First-principles data

Calculations on bis(acetylacetonato)dicarbonylruthenium adsorbed on a full inhibitor layer of acetylacetone (enol) (bound by Hacac → C5H7O2* + ½ H2; 2.5 per nm²), less one molecule per cell, on bare Ru(0001) (1.57 nm² cell, gas at 10 Pa) with transition-state theory on r2SCAN+rVV10 (remark: not checked against measurements; with estimated vibrations) yield a log₁₀ of the equilibrium fractional surface coverage of the undissociated molecule at 250 °C, reactions excluded of 0.0.
With r2SCAN+rVV10, we obtain for RuO4 adsorbed on a full inhibitor layer of methanesulfonic acid (bound by MeSO3H → CH3SO3* + ½ H2; 5.6 per nm²), less one molecule per cell, on pristine (100) surface of TiN (1.78 nm² cell) (remark: not checked against measurements) a ΔE_ads for the molecularly adsorbed state (negative = stable) of -4.67 eV.
With transition-state theory on r2SCAN+rVV10, we obtain for the reaction C6H5* + H2O → C6H6 + OH* at a full inhibitor layer of C6H6 (bound by C6H6 → C6H5* + ½ H2; 2.7 per nm²) on bare W(110) (1.48 nm² cell, gas at 10 Pa) (remark: this method missed its lab check on layers' densities and losses) a log10 k_r (reverse reaction, k_r in s⁻¹) at 250 °C of 8.3, an E_a,des of the gaseous product at 250 °C (Arrhenius) of 1.47 eV, a log10 of the pre-exponential factor for product desorption in s⁻¹ at 250 °C of 17.7, a log10 k_des (k_des in s⁻¹) for the gaseous product at 250 °C of 3.6 and a log10 of the probability of reaction per gas-surface collision at 250 °C of -6.0.
Calculations on HfCl4 adsorbed on a full inhibitor layer of (dimethylamino)trimethylsilane (bound by SiMe3(NMe2) + H* → SiC3H9* + C2H7N; 3.1 per nm²) on hydroxylated monoclinic HfO2(-111), with 2.3 terminal OH and 2.3 bridging OH per nm² (1.31 nm² cell) with HSE06-D3(BJ)//r2SCAN+rVV10 (remark: not checked against measurements) yield a ΔE_ads for the molecularly adsorbed state (negative = stable) of -0.45 eV.